PBE0-D3(BJ)//ωB97X-D3(BJ) predicts that the gas-phase ion-pair dissociation e⁻ + ReO(OH) → Re(OH)⁺ + O⁻ + e⁻ (remark: not checked against measurements) has a thermochemical threshold energy at 0 K of 12.86 eV.

CCSD(T)//ωB97X-D3(BJ) predicts that the CF2CN + H⁻ channel of DEA to gaseous CHF2CN (parent molecule: difluoroacetonitrile) (remark: not checked against measurements) has a thermochemical threshold energy at 0 K of 3.44 eV.

ωB97M-V//ωB97X-D3(BJ) predicts that the gas-phase dissociative electron attachment e⁻ + SnH2F2 → SnHF2 + H⁻ (remark: not checked against measurements) has a thermochemical threshold energy at 0 K of 2.32 eV.

PBE0-D3(BJ)//ωB97X-D3(BJ) gives the gas-phase dissociative ionization e⁻ + GeH(OH)2 → GeH(OH)⁺ + OH + 2 e⁻ (remark: not checked against measurements) a thermochemical threshold energy at 0 K of 11.69 eV.

B2GP-PLYP-D3(BJ)//ωB97X-D3(BJ) gives the gas-phase dissociative electron attachment e⁻ + SiMeI2 → SiMeI + I⁻ (remark: not checked against measurements) a thermochemical threshold energy at 0 K of -0.90 eV.

r2SCAN-D4//ωB97X-D3(BJ) predicts that the gas-phase dissociative ionization e⁻ + AsO2F → AsO2 + F⁺ + 2 e⁻ (remark: not checked against measurements) has a thermochemical threshold energy at 0 K of 21.26 eV.

B2GP-PLYP-D3(BJ)//ωB97X-D3(BJ) gives the gas-phase ion-pair formation e⁻ + ZnMe(OSiH3) → ZnMe⁺ + SiH3O⁻ + e⁻ (remark: not checked against measurements) a thermochemical threshold energy at 0 K of 8.78 eV.

B2GP-PLYP-D3(BJ)//ωB97X-D3(BJ) gives the gas-phase ion-pair formation e⁻ + Mo(CNMe) → Mo⁺ + CNMe⁻ (as loosely held pieces) + e⁻ (CNMe: methyl isocyanide) (remark: not checked against measurements; a ground state's spin is unsure; spin-contaminated) a thermochemical threshold energy at 0 K of 7.77 eV.

B2GP-PLYP-D3(BJ)//ωB97X-D3(BJ) gives the RuCl3 + F⁻ channel of DEA to gaseous RuFCl3 (remark: not checked against measurements; a ground state's spin is unsure) a thermochemical threshold energy at 0 K of -0.06 eV.

B2GP-PLYP-D3(BJ)//ωB97X-D3(BJ) predicts that the gas-phase dissociative electron attachment e⁻ + ZnEt(nPr) → Zn(nPr) + C2H5⁻ (remark: not checked against measurements) has a thermochemical threshold energy at 0 K of 3.08 eV.

ωB97M-V//ωB97X-D3(BJ) predicts that the Fe(CO)3⁺ + H2O + 2e⁻ channel in electron ionization of gas-phase Fe(CO)3(OH2) (remark: not checked against measurements) has a thermochemical threshold energy at 0 K of 7.38 eV.

B2GP-PLYP-D3(BJ)//ωB97X-D3(BJ) gives the gas-phase reaction e + Y(SH)3 → SH⁺ + Y(SH)2 + 2e (remark: not checked against measurements) a thermochemical threshold energy at 0 K of 14.32 eV.

PBE0-D3(BJ)//ωB97X-D3(BJ) predicts that the gas-phase dissociative ionization e⁻ + AlH2(nBu) → AlH(nBu)⁺ + H + 2 e⁻ (remark: not checked against measurements) has a thermochemical threshold energy at 0 K of 9.39 eV.

CCSD(T)//ωB97X-D3(BJ) predicts that the gas-phase dissociative ionization e⁻ + Al(vinyl)Cl → Al(vinyl) + Cl⁺ + 2 e⁻ (remark: not checked against measurements) has a thermochemical threshold energy at 0 K of 16.42 eV.

CCSD(T)//ωB97X-D3(BJ) predicts that the CHF2CH2 + F⁻ channel of DEA to gaseous CH2FCHF2 (parent molecule: 1,1,2-trifluoroethane) (remark: not checked against measurements) has a thermochemical threshold energy at 0 K of 1.38 eV.

ωB97M-V//ωB97X-D3(BJ) gives the gas-phase ion-pair dissociation e⁻ + ReCl5 → ReCl4⁺ + Cl⁻ + e⁻ (remark: not checked against measurements) a thermochemical threshold energy at 0 K of 7.33 eV.

B2GP-PLYP-D3(BJ)//ωB97X-D3(BJ) gives the gas-phase electron-impact dissociative ionization SiHF2Cl + e⁻ → F⁺ + SiHFCl + 2e⁻ (remark: not checked against measurements) a thermochemical threshold energy at 0 K of 24.14 eV.

PBE0-D3(BJ)//ωB97X-D3(BJ) predicts that the gas-phase dissociative electron attachment e⁻ + W(OMe)4 → W(OMe)3⁻ + OCH3 (remark: not checked against measurements) has a thermochemical threshold energy at 0 K of 3.70 eV.

CCSD(T)//ωB97X-D3(BJ) gives the gas-phase dissociative electron attachment e⁻ + tmeda → (CH3)2NCH2CH2⁻ + NMe2 (parent molecule: tetramethylethylenediamine) (remark: not checked against measurements) a thermochemical threshold energy at 0 K of 3.06 eV.

CCSD(T)//ωB97X-D3(BJ) gives the gas-phase dissociative electron attachment e⁻ + InMe2(nPr) → InMe2⁻ + nPr (remark: not checked against measurements) a thermochemical threshold energy at 0 K of 1.26 eV.

r2SCAN-D4//ωB97X-D3(BJ) predicts that the electron-impact fragmentation of W(CO)3(PH3) gas into the anion W(CO)3⁻ and the cation PH3⁺ (remark: not checked against measurements) has a thermochemical threshold energy at 0 K of 9.37 eV.

B2GP-PLYP-D3(BJ)//ωB97X-D3(BJ) predicts that the gas-phase dissociative ionization e⁻ + BCl3(NCMe) → BCl2(NCMe)⁺ + Cl + 2 e⁻ (NCMe: acetonitrile) (remark: not checked against measurements) has a thermochemical threshold energy at 0 K of 9.94 eV.

ωB97M-V//ωB97X-D3(BJ) predicts that the gas-phase dissociative ionization e⁻ + ZrHCl → ZrCl⁺ + H + 2 e⁻ (remark: not checked against measurements) has a thermochemical threshold energy at 0 K of 9.65 eV.

ωB97M-V//ωB97X-D3(BJ) gives the gas-phase reaction e + GeCl(NH2)3 → NH2⁺ + GeCl(NH2)2 + 2e (remark: not checked against measurements) a thermochemical threshold energy at 0 K of 14.80 eV.

PBE0-D3(BJ)//ωB97X-D3(BJ) predicts that the gas-phase dissociative ionization e⁻ + AlMe2(iBu) → AlMe(iBu)⁺ + CH3 + 2 e⁻ (remark: not checked against measurements) has a thermochemical threshold energy at 0 K of 9.18 eV.

r2SCAN-D4//ωB97X-D3(BJ) predicts that the gas-phase dissociative electron attachment e⁻ + Cu(acac)(OH2) → Cu(OH2) + acac⁻ (acac: acetylacetonato) (remark: not checked against measurements) has a thermochemical threshold energy at 0 K of 1.23 eV.

r2SCAN-D4//ωB97X-D3(BJ) gives the gas-phase dissociative ionization e⁻ + iPr → CH3CH⁺ (rearranged) + CH3 + 2 e⁻ (parent molecule: isopropyl radical) (remark: not checked against measurements) a thermochemical threshold energy at 0 K of 11.41 eV.

PBE0-D3(BJ)//ωB97X-D3(BJ) predicts that the gas-phase ion-pair formation e⁻ + Ru(EtCp)Et(CO) → RuEt(CO)⁺ (rearranged) + EtCp⁻ + e⁻ (remark: not checked against measurements; a ground state's spin is unsure) has a thermochemical threshold energy at 0 K of 9.42 eV.

r2SCAN-D4//ωB97X-D3(BJ) gives the reaction ZnH(CF3)(g) + e⁻ → ZnH⁻(g) + CF3(g) (remark: not checked against measurements) a thermochemical threshold energy at 0 K of 2.18 eV.

r2SCAN-D4//ωB97X-D3(BJ) predicts that the gas-phase dissociative ionization e⁻ + LaH(vinyl)2 → La(vinyl)2 + H⁺ + 2 e⁻ (remark: not checked against measurements) has a thermochemical threshold energy at 0 K of 16.46 eV.

B2GP-PLYP-D3(BJ)//ωB97X-D3(BJ) predicts that the gas-phase ion-pair formation e⁻ + AlMe2(NMe3) → AlMe2⁻ + NMe3⁺ + e⁻ (remark: not checked against measurements) has a thermochemical threshold energy at 0 K of 7.91 eV.

r2SCAN-D4//ωB97X-D3(BJ) predicts that the gas-phase electron-impact dissociative ionization e + TaCl2 → TaCl⁺ + Cl + 2e (remark: not checked against measurements; a ground state's spin is unsure) has a thermochemical threshold energy at 0 K of 12.61 eV.